Calculated properties

## sapphire (alumina), C replacing O (CO), charge -1, C2 symmetry, local vibrational mode: the highest of 2
r²SCAN results
mode kinetic energy fraction on the defect C: 0.78
mode kinetic energy fraction on Al at 1.88 Å from the defect C atom (higher value of 2 such neighbors): 0.06
fraction of the mode's kinetic energy on an Al atom 1.88 Å from the defect's C (smaller fraction of 2 such atoms): 0.06
inclination to the c axis of the motion of the carbon atom in the defect: 48 degrees

## alpha-quartz silica, N replacing O (NO), charge -1, C1 symmetry, local vibrational mode: the only one, an asymmetric Si-N-Si stretch
r²SCAN results
mode kinetic energy fraction on the defect N: 0.73
fraction of the mode's kinetic energy on a Si atom 1.61 Å from the defect's N atom (larger fraction of 2 such atoms): 0.09
mode KE fraction on one Si at 1.61 Å from defect N (lower of 2 values): 0.09
inclination to the c axis of the motion of the nitrogen atom in the defect: 54 degrees